r²SCAN gives cubic HgCr₂S₄ (#227) a G of 34 GPa and a Young's modulus E of 91 GPa.
r²SCAN predicts that rhombohedral Ta₂Al₄C₅ (#166) has a G of 153 GPa and a Young's modulus E of 374 GPa.
r2SCAN+rVV10 predicts that tetragonal Ba₅Bi₂O₂ (#123) has a G of 17 GPa and a Young's modulus E of 46 GPa.
r²SCAN gives orthorhombic TiFeP (#62) a G of 111 GPa and a Young's modulus E of 273 GPa.
r²SCAN predicts that tetragonal Mn₃FeAl₄ (#123) has a G of 69 GPa and a Young's modulus E of 170 GPa.
r²SCAN gives orthorhombic Y₃Ni₆Zn₅ (#71) a G of 40 GPa and a Young's modulus E of 107 GPa.
r²SCAN predicts that Fe2CuGe2 (Pmma) has a G of 72 GPa and a Young's modulus E of 179 GPa.
r2SCAN+rVV10 predicts that alpha-Al2O3 (R-3c) has a G of 167 GPa and a Young's modulus E of 412 GPa. In experiments on it, the shear modulus is 160 GPa (typical, >99% Al2O3 sintered ceramic) and the Young's modulus is 400 GPa (corundum).
r²SCAN gives tetragonal Fe₇Ga (#139) a G of 60 GPa and a Young's modulus E of 161 GPa.
r²SCAN gives cubic Mn₂In₂O₇ (#227) a G of 109 GPa and a Young's modulus E of 281 GPa.
r²SCAN predicts that monoclinic Ni₂Nb₈O₁₅ (#15) has a G of 76 GPa and a Young's modulus E of 203 GPa.
r²SCAN predicts that triclinic Sc₄Hf₃O₁₂ (#2) has a G of 82 GPa and a Young's modulus E of 217 GPa.
r²SCAN gives tetragonal GaTh₅Se₄ (#87) a G of 34 GPa and a Young's modulus E of 92 GPa.
r²SCAN gives monoclinic ZrTi₂N (#12) a G of 79 GPa and a Young's modulus E of 201 GPa.
r2SCAN+D4 gives Sb2SiTe4 (R-3m) a G of 23 GPa and a Young's modulus E of 56 GPa.
r²SCAN gives monoclinic Cu₂HgSiTeS₃ (#8) a G of 27 GPa and a Young's modulus E of 71 GPa.
r²SCAN gives VO2(B) (C2/m) a G of 65 GPa and a Young's modulus E of 173 GPa.
r²SCAN predicts that monoclinic HfTaBeSi (#11) has a G of 128 GPa and a Young's modulus E of 309 GPa.
r²SCAN predicts that tetragonal BaCuSF (#129) has a G of 31 GPa and a Young's modulus E of 80 GPa.
r2SCAN+rVV10 predicts that monoclinic BiGeSe (#12) has a G of 12 GPa and a Young's modulus E of 32 GPa.
r²SCAN gives Mg3Ga2Se6 (R3) a G of 17 GPa and a Young's modulus E of 45 GPa.
r²SCAN predicts that LaNbSi (P4/nmm) (no spin) has a G of 21.5 GPa and a Young's modulus E of 58.2 GPa.
r²SCAN predicts that lithiated spinel LiMnO₂ has a G of 72 GPa and a Young's modulus E of 178 GPa.
r2SCAN+U gives Fe2GeO5 (P-1) a G of 75 GPa and a Young's modulus E of 191 GPa.